Calculations on CdLi3Si (Cmcm) with DFT-r2SCAN yield a σ_abs/V for a small spherical nanoparticle in water at λ = 400–700 nm of 9.0 μm²/μm³ and a σ_abs/V for a small spherical nanoparticle in water at λ = 700–1350 nm of 11 μm²/μm³. Calculations on NbK2H6 (P-62m) with DFT-r2SCAN yield an E above hull of 55 meV atom⁻¹, an atomisation energy per atom of 2.69 eV per atom and a ρ of 2.70 g/cm³. With DFT-r2SCAN, we obtain for YRhPdSi2 (I-4m2) a σ_abs/V for a small spherical nanoparticle in water at λ = 400–700 nm of 23 μm²/μm³ and a σ_abs/V for a small spherical nanoparticle in water at λ = 700–1350 nm of 4.7 μm²/μm³. With DFT-r2SCAN, we obtain for Mg16IrAl12 (R3m) an average net Bader charge per Mg atom of 1.40 e, an average net Bader charge per Ir atom of -3.84 e and an average net Bader charge per Al atom of -1.54 e. With DFT-HSE06, we obtain for HfKCsO3 (Cmcm) a calculated lowest direct bandgap of 5.15 eV, a bandgap calculated with spin–orbit coupling (SOC) of 5.11 eV and a calculated minimum direct band gap with spin-orbit coupling of 5.14 eV. With DFT-r2SCAN, we obtain for FeAgOSe (P4/nmm) (remark: elastically unstable) a ρ of 6.31 g/cm³. Calculations on N2H8InF5 (C2/c) with r2SCAN+rVV10 yield a formation energy from the elements of -1.45 eV per atom. Calculations on PtLaTe (C2/m) with DFT-HSE06 yield a calculated lowest direct bandgap of 0.88 eV, a bandgap calculated with spin–orbit coupling (SOC) of 0.07 eV and a calculated minimum direct band gap with spin-orbit coupling of 0.83 eV. Calculations on Y2TeO6 (P212121) with r2SCAN shifted to the HSE06 gap yield a direct optical absorption onset E_onset at 1 μm⁻¹ of 5.64 eV, a calculated optical absorption onset relative to Eg of 0.38 eV, a direct optical absorption onset E_onset at 10 μm⁻¹ of 6.00 eV, an absorption coefficient at 589 nm from direct transitions of 0.00 per μm and a theoretical maximum power conversion efficiency of a 0.5 μm thick solar cell from direct absorption of 0.0 %. With r2SCAN+rVV10, we obtain for Cs2SnO2 (P212121) a nearest-neighbour bond length d(Sn–O) of 2.00 Å and a nearest-neighbour bond length d(Cs–O) of 2.94 Å. With DFT-HSE06, we obtain for PtTiSe4 (P2/m) a calculated lowest direct bandgap of 0.63 eV, a bandgap calculated with spin–orbit coupling (SOC) of 0.37 eV and a calculated minimum direct band gap with spin-orbit coupling of 0.51 eV. With r2SCAN shifted to the HSE06 gap, we obtain for Lu4MnS7 (Cm) a calculated optical absorption onset relative to Eg of 0.82 eV, a direct optical absorption onset E_onset at 10 μm⁻¹ of 3.53 eV, an absorption coefficient at 589 nm from direct transitions of 0.018 per μm and a theoretical maximum power conversion efficiency of a 0.5 μm thick solar cell from direct absorption of 9.9 %. With DFT-r2SCAN, we obtain for GdCuIn (P-62m) a density of states at the Fermi level of 0.45 per eV per atom. Calculations on ZnHf2Sc (I4/mmm) with DFT-r2SCAN yield a nearest-neighbour bond length d(Sc–Zn) of 2.87 Å, a nearest-neighbour bond length d(Hf–Zn) of 2.91 Å and a nearest-neighbour Hf–Hf distance of 3.12 Å. Calculations on VPuCeN4 (P-1) with DFT-r2SCAN yield a Ce spin moment magnitude (with SOC) of 0.29 μ_B, a V spin moment magnitude (with SOC) of 0.14 μ_B and a net spin moment μS from a spin-orbit calculation of 4.62 μB per formula unit. With r2SCAN+U, we obtain for CoFrO2 (Cmcm) a total magnetic moment per atom of 0.00 μB/atom. With DFT-r2SCAN, we obtain for Nb2SrLi2O7 (Cmcm) a bulk modulus under hydrostatic loading of 112 GPa. With DFT-r2SCAN, we obtain for Ta3TiCa4N8 (R-3m) an ε2 at 0.5 eV excluding the intraband (Drude) term of 1.3, an ε2 at 0.75 eV excluding the intraband (Drude) term of 0.56, an ε2 at 1 eV excluding the intraband (Drude) term of 0.65, an ε2 at 1.25 eV excluding the intraband (Drude) term of 0.88, an ε2 at 1.5 eV excluding the intraband (Drude) term of 1.2 and an ε2 at 2 eV excluding the intraband (Drude) term of 3.7. With DFT-r2SCAN, we obtain for TaNa3S4 (Fdd2) a calculated minimum direct band gap with spin-orbit coupling of 2.98 eV. With DFT-r2SCAN, we obtain for the 119Sn Mössbauer effect in ordered Ba0.5Sr0.5RhSn (P4mm) a ⟨δ⟩ relative to CaSnO3 or SnO2 of 1.80 mm/s. Calculations on UCo6Ge6 (P6/mmm) with DFT-r2SCAN yield an EFG Vzz (Co) of -1.81 ×10²¹ V/m², an EFG asymmetry (Co) of 0.43, a modulus of the cobalt nuclear quadrupole coupling e²Qq/h of 18.4 MHz and a highest-frequency Co NQR line of 3.87 MHz. With r2SCAN+rVV10, we obtain for ordered K2Se0.8S0.2 (I4/m) an average net Bader charge per K atom of 0.77 e, an average net Bader charge per Se atom of -1.54 e and an average net Bader charge per S atom of -1.56 e. With DFT-r2SCAN, we obtain for Ca4SiAs (P4/mmm) an EFG Vzz (Ca) of -1.04 ×10²¹ V/m², an EFG asymmetry (Ca) of 0.74, a modulus of the calcium nuclear quadrupole coupling e²Qq/h of 1.03 MHz, a highest-frequency Ca NQR line of 0.208 MHz, an EFG Vzz (Si) of 0.48 ×10²¹ V/m² and an EFG asymmetry (Si) of 0.00. Calculations on Ga2Ag2Mg (C2/m) with DFT-r2SCAN yield an EFG Vzz (Ga) of -5.88 ×10²¹ V/m², an EFG asymmetry (Ga) of 0.38, a modulus of the gallium nuclear quadrupole coupling e²Qq/h of 24.3 MHz and a highest-frequency Ga NQR line of 12.5 MHz. With r2SCAN+rVV10, we obtain for ThK2GeTe4 (P2/m) a number of electrons in occupied 3p states per K atom of 6.0, an occupied K 3p band center relative to the valence band maximum of -13.78 eV, a number of electrons in occupied 6d states per Th atom of 2.4, a number of electrons in occupied 5f states per Th atom of 0.6, an occupied Th 5f band center relative to the valence band maximum of -1.00 eV and a number of electrons in occupied 4s states per Ge atom of 1.9. Calculations on Rh3W (Pmmn) with DFT-r2SCAN yield an ε2 at 0.5 eV excluding the intraband (Drude) term of 90, an ε2 at 0.75 eV excluding the intraband (Drude) term of 60, an ε2 at 1 eV excluding the intraband (Drude) term of 46, an ε2 at 1.25 eV excluding the intraband (Drude) term of 52, an ε2 at 1.5 eV excluding the intraband (Drude) term of 43 and an ε2 at 2 eV excluding the intraband (Drude) term of 41. Calculations on Ni5Mg7Ca (Imm2) with DFT-r2SCAN yield a real part of the dielectric function at 633 nm of -7.1 and an imaginary part of the dielectric function at 633 nm of 15. With DFT-r2SCAN, we obtain for ZrLiRbS3 (P21/m) an average net Bader charge per Rb atom of 0.84 e, an average net Bader charge per Li atom of 0.86 e, an average net Bader charge per Zr atom of 2.22 e and an average net Bader charge per S atom of -1.31 e. With r2SCAN with spin–orbit coupling, we obtain for Pb2SeBr2 (R-3m) a SOC-corrected r2SCAN band gap of 1.20 eV. Calculations on Eu2BN2I (P21/m) with DFT-r2SCAN yield a conduction-band density-of-states effective mass of 0.30 mₑ, an effective density of states for electrons at T = 300 K of 4.1e+18 cm⁻³, a separation between the lowest conduction band and the next one of the same spin of 0.49 eV, an energy offset to the CBM of the other spin channel of 0.18 eV, a hole effective mass of 36 mₑ and a hole DOS mass mdh of 17 mₑ. With r2SCAN+rVV10, we obtain for SmLaNI2Br (C2/m) (remark: 4f levels left out) an E above hull of 17 meV atom⁻¹, a ρ of 5.74 g/cm³ and a formation energy with SOC of -1.906 eV per atom. With DFT-r2SCAN, we obtain for InPd4Y2Si3 (P-4m2) a σ_abs/V for a small spherical nanoparticle in water at λ = 400–700 nm of 26 μm²/μm³ and a σ_abs/V for a small spherical nanoparticle in water at λ = 700–1350 nm of 6.8 μm²/μm³.